Computed values

formula & symmetry & theory & formation energy from the elements [eV per atom] \\
\hline
Mg4YPt5 & P4/mmm & MACE-MPA-0 (machine-learned potential) & -0.9 \\
Cr3MoB4 & Cm & r²SCAN & -0.4 \\
monoclinic Fe3Co8Ni2 & C2/m & SevenNet-0 (machine-learned potential) & 0.0 \\
tetragonal Co3RuCu2Al6 & I4mm & GGA-PBEsol & -0.5 \\